Computed values

[DFT-r2SCAN] tetragonal Zr4NbNi4P4 [I4/m]: density of electronic states at εF = 0.66 per eV per atom
[DFT-r2SCAN] Y2Cu3AuGa4 [P-4m2]: mean atoms-in-molecules (AIM) basin volume for Y = 16.0 Å³, mean atoms-in-molecules (AIM) basin volume for Cu = 16.5 Å³, mean atoms-in-molecules (AIM) basin volume for Au = 23.7 Å³, mean atoms-in-molecules (AIM) basin volume for Ga = 17.2 Å³